First-principles data

Calculations on Li₂Co(PO₄)F (space group Pnma) with r2SCAN+U shifted to the HSE06 gap yield a refractive index at long wavelengths of 1.63, an electronic permittivity of 2.65, a refractive index at 589 nm of 1.64, a birefringence at long wavelengths of 0.003, a birefringence at 589 nm of 0.004 and a Abbe number of 67.

With r2SCAN shifted to the HSE06 gap, we obtain for WN2 (space group Fd-3m) a refractive index at long wavelengths of 2.77, an electronic permittivity of 7.67, a refractive index at 589 nm of 3.49, an onset of direct absorption at 1 per μm of 1.41 eV, a calculated onset above band gap of 0.01 eV and an onset of direct absorption at 10 per μm of 1.84 eV.